Task: estimate the DFT (PBE) result for InScN2 (P3m1).
Answer: shear modulus (Hill average) 48.10 GPa, Young's modulus (Hill average) 128.4 GPa, elastic constant C11 211.9 GPa, elastic constant C12 109.7 GPa and elastic constant C13 93.97 GPa

Task: estimate the DFT-LDA result for CuFeI4 (Cm) (remark: doubtful).
Answer: shear modulus (Hill average) 12.75 GPa, Young's modulus (Hill average) 33.27 GPa and Poisson's ratio (Hill average) 0.304

Task: estimate the PET-OMat-S (machine-learned potential) result for GaIn2BSb4 (Pm).
Answer: shear modulus (Hill average) 22.41 GPa and Young's modulus (Hill average) 57.67 GPa

Q: What does PET-MAD-S 1.6 (machine-learned potential) give for SnP (I4mm)?
A: The shear modulus (Hill average) is 37.63 GPa, the Young's modulus (Hill average) is 94.69 GPa, the energy relative to the P-3m1 structure is -10.82 meV/atom, the Poisson's ratio (Hill average) is 0.258, the longitudinal speed of sound in a polycrystal is 4.558 km/s and the transverse speed of sound in a polycrystal is 2.602 km/s.

Task: estimate the MACE-MPA-0 (machine-learned potential) result for Li3In (Fm-3m) (at the lattice parameters of Li3Cd).
Answer: shear modulus (Hill average) 15.84 GPa, Young's modulus (Hill average) 38.82 GPa, elastic constant C11 32.97 GPa, elastic constant C12 18.86 GPa, elastic constant C44 26.98 GPa and Poisson's ratio (Hill average) 0.225

Task: estimate the PET-OMat-S (machine-learned potential) result for EuPd2Ge2 (P4/nmm).
Answer: shear modulus (Hill average) 23.53 GPa, Young's modulus (Hill average) 64.91 GPa, elastic constant C11 118.2 GPa, elastic constant C12 56.48 GPa, elastic constant C13 88.23 GPa and elastic constant C33 127.0 GPa

Q: What does PET-OMAD-S (machine-learned potential) give for NbMo3 (P2/m)?
A: The shear modulus (Hill average) is 80.32 GPa, the Young's modulus (Hill average) is 216.2 GPa, the Poisson's ratio (Hill average) is 0.346, the longitudinal speed of sound in a polycrystal is 5.838 km/s, the transverse speed of sound in a polycrystal is 2.834 km/s and the elastic Debye temperature is 377.8 K.

Task: estimate the SevenNet-l3i5 (machine-learned potential) result for RuFe (Cmmm).
Answer: shear modulus (Hill average) 80.35 GPa and Young's modulus (Hill average) 220.9 GPa

Task: estimate the PET-MAD-S 1.6 (machine-learned potential) result for CdZn4S5 (R3m).
Answer: shear modulus (Hill average) 28.14 GPa, Young's modulus (Hill average) 74.54 GPa, elastic constant C11 109.4 GPa, elastic constant C12 53.35 GPa, elastic constant C13 44.13 GPa and elastic constant C33 136.8 GPa

Task: estimate the MACE-MPA-0 (machine-learned potential) result for Fe3CoNi8 (Pmmm).
Answer: shear modulus (Hill average) 101.9 GPa and Young's modulus (Hill average) 262.5 GPa

Q: What does PET-OMat-S (machine-learned potential) give for RbBa2PCl2 (P-6m2)?
A: The shear modulus (Hill average) is 9.90 GPa, the Young's modulus (Hill average) is 25.96 GPa, the elastic constant C11 is 38.74 GPa, the elastic constant C12 is 20.26 GPa, the elastic constant C13 is 10.99 GPa and the elastic constant C33 is 43.80 GPa.

Task: estimate the MACE-MPA-0 (machine-learned potential) result for TiIrO4 (Cmmm).
Answer: shear modulus (Hill average) 71.36 GPa and Young's modulus (Hill average) 192.0 GPa